Simulation summary

[DFT-LDA] GeAsSe (C2/m, no. 12): calculated E_gap = 0.18 eV